Cd2SnSiP4 (I-4) by r2SCAN+rVV10 => lattice contribution to the thermal conductivity along a at 300 K (Boltzmann transport, r2SCAN functional) 12.53 W/(m·K), lattice thermal cond. κ_latt ∥ b (T = 300 K, r2SCAN, Boltzmann eq.) 12.53 W/(m·K), lattice thermal conductivity along [001] at 300 K obtained by solving the BTE with r2SCAN force constants 10.66 W/(m·K), phonon mean free path at which the normalized cumulative κL reaches 0.5 (BTE with r2SCAN, T = 300 K) 417.7 nm, direction-averaged phonon thermal conductivity of the isotopically pure crystal at 300 K from the Boltzmann transport equation with r2SCAN 12.27 W/(m·K), Γ_4ph/Γ_total of heat-carrying phonons (r2SCAN+vdW, 300 K) 12.7 %
HfPS (Immm) by r²SCAN (remark: without scattering by electrons; metallic, and in good metals electrons carry most of the heat; the lattice part leaves out scattering by electrons, so may be too high) => lattice contribution to the thermal conductivity along a at 300 K (Boltzmann transport, r2SCAN functional) 20.19 W/(m·K), lattice thermal cond. κ_latt ∥ b (T = 300 K, r2SCAN, Boltzmann eq.) 20.38 W/(m·K), lattice thermal conductivity along [001] at 300 K obtained by solving the BTE with r2SCAN force constants 13.35 W/(m·K), direction-averaged phonon thermal conductivity of the isotopically pure crystal at 300 K from the Boltzmann transport equation with r2SCAN 18.36 W/(m·K), maximum directional lattice thermal conductivity at 300 K from the Boltzmann transport equation with r2SCAN 20.38 W/(m·K)